First-principles data

| Formula | System | Functional | Remark | Result |
|---|---|---|---|---|
| interstitial C at the coincidence interface of Al3Sc(111) with Ti-terminated TiN(111) | one solute atom per 0.87 nm², matched at 1:4 surface cells, rotated by 0°, TiN strained by -3.4% and -3.4% | RPBE | the same calculation in r2SCAN missed its lab check; an idealized interface, with no sites tried inside the TiN; the conductor would break within itself first | Rice-Wang embrittlement energy per solute atom, signed negative for embrittlers and positive for cohesion enhancers, solute ending up on the Al3Sc fracture surface 0.06 eV |
| the aqueous cleavage of the Si-Si bond of Si(SiH3)2(OH)-SiH3 (a cluster model of silicon) by H3PO4 | 3 further explicit waters, etchant at 1 mol/L, direct path with no adduct | r2SCAN-D4/SMD//B3LYP-D4 | this method missed its lab check | Gibbs free energy of activation ΔG‡ at 25 °C for the greatest climb from the reactants or any previously reached minimum 118.2 kJ/mol; log10 of the Eyring rate constant per bond (s⁻¹) at 25 °C and 1 M etchant -7.9 |
| gaseous ScMe | name: methylscandium | r2SCAN-D4//ωB97X-D3(BJ) | not checked against measurements | adiabatic ionization potential 6.07 eV; vertical electron affinity 0.53 eV; EA_ad 0.60 eV; VDE (anion) 0.68 eV |
| bare, unpassivated (110) NiAl | surface Al atom (bonded to 6 Ni and 2 Al, and to O of the adsorbate; 0.2 Å above the adsorbate-free surface's top heavy atom) beside intact adsorbed hexafluoroacetylacetone (enol), θ = 1.08 nm⁻² | r2SCAN+rVV10 | - | distance from Al to its nearest bonded Ni neighbour 2.45 Å; distance from Al to its farthest bonded Ni neighbor 2.71 Å; min. Al-Al bond distance 2.84 Å; d_max(Al–Al) 2.94 Å; bond length between surface Al and adsorbate O 1.85 Å |